{"formula": "α-cristobalite SiO2(101) with 4.9 single silanols per nm²", "case": "band of the antisymmetric deformation of CH3 bonded to C (6 modes per cell) at the reacting site after the step O-H* + Hf(OEt)4 → O-Hf(OEt)3* + EtOH, 1.6 nm² cell", "xc": "rev-vdW-DF2", "remark": "such values missed their lab check in r2SCAN+rVV10; the product may have lower forms", "harmonic wavenumber (intensity-weighted mean) [cm-1]": 1430}
{"formula": "monoclinic AlCu", "sg": "#12", "case": "added Al atom, on the Cu sublattice, displacing the host Cu, monoclinic cell with β = 125°", "xc": "LAK + defect scattering theory", "remark": "not checked against measurements; less reliable, as a host atom has left its site", "residual resistivity in the dilute limit (averaged over directions) [μΩ cm per at.%]": 6.65}
{"formula": "B1-MgO/B1-CaO (111) superlattice", "case": "alternating 2 and 2 cation planes, zero stress", "xc": "HSE06 on r2SCAN+rVV10 geometries", "remark": "not checked against measurements", "energy relative to 0.5 rock-salt MgO + 0.5 rock-salt CaO [meV per formula unit]": 194.9}
{"formula": "Si-H bond of Si(OSiH3)(SiH3)2-H, a cluster model of silicon's native oxide, cleaved in water by OH⁻ with N(CH3)4⁺", "case": "microsolvated by 3 additional H2O, c(preassociated etchant) = 1 mol/L, associative path", "xc": "ωB97M-V/C-PCM//B3LYP-D4", "remark": "this method missed its lab check", "Gibbs energy of the reactant complex relative to the separated reactants (25 °C) [kJ/mol]": 33.6, "Gibbs energy of the first transition state relative to the separated reactants (Si-O forms and H transfer, 25 °C) [kJ/mol]": 20.5, "Gibbs energy of the first intermediate relative to the separated reactants (adduct, 25 °C) [kJ/mol]": -11.1, "Gibbs energy of the second intermediate relative to the separated reactants (with the bond broken and a new group on the center, 25 °C) [kJ/mol]": 11.2, "Gibbs energy of the product complex relative to the separated reactants (25 °C) [kJ/mol]": -101.4}
{"formula": "gallium nitride", "case": "S–vacancy complex (SN–VGa), charge -2, Cs symmetry, local vibrational mode: the highest of 4, mainly a stretch of Ga-S, in a phonon gap", "xc": "r²SCAN", "remark": "its lab check passed, but had no case like this", "isotope shift of the harmonic wavenumber (³⁴S in place of ³²S at the defect's S) [cm-1]": -3.7}
{"formula": "amorphous indium-zinc oxide (1:1 In:Zn)", "case": "O atom (bonded to 3 In and 1 Zn; 3.11 Å from the defect) at an O vacancy with one H 2.2 Å away (charge -1; as H on metal; the missing O was bonded to 2 In and 1 Zn; the metals nearest to the vacant site are Zn at 1.7 Å, In at 1.7 Å, In at 1.9 Å, Zn at 3.1 Å and Zn at 3.5 Å)", "xc": "HSE06 on r2SCAN geometries", "remark": "such values missed their lab check; a learned potential made the glass; it may ionize in a larger cell; metals trap two of the electrons, and in HSE06 such forms are almost never as stable as charge +1", "quadrupole coupling C_Q of ¹⁷O [MHz]": -2.05}
{"formula": "amorphous indium-gallium oxide (1:1 In:Ga)", "case": "O atom (bonded to 3 In and 1 Ga; 3.51 Å from the defect) at an O vacancy holding two H (charge +2; as one H on metal and a hydroxyl; the missing O was bonded to 3 Ga; nearest metals Ga at 1.9 Å, Ga at 2.0 Å, Ga at 2.4 Å, In at 3.3 Å and Ga at 3.3 Å)", "xc": "LAK on r2SCAN geometries", "remark": "such values missed their lab check; a learned potential made the glass; the sign means little, as η is near 1", "quadrupole coupling C_Q of ¹⁷O [MHz]": -1.43}
{"formula": "the reaction Si3H8* → SiH3SiH2SiH2* + H* on Ni/Si-terminated NiSi(111) precovered with 1.3 iPr-amd per nm²", "case": "1.54 nm² cell, iPr-amd: N,N'-diisopropylacetamidinate", "xc": "RPBE//rev-vdW-DF2", "remark": "getting through the layer probably has a higher barrier", "reverse activation barrier from the separately adsorbed products [eV]": 0.83, "energy of the transition state relative to the gas-phase reactant [eV]": 0.98}